Simulation summary

formula  symmetry  method  formation energy ΔE_cp relative to the most competing phases [meV atom⁻¹]
Li₃Al₂H₈(BH₄)  P1  r2SCAN meta-GGA  34
TiMoBr₆  P4₂/m  r2SCAN+U+rVV10  39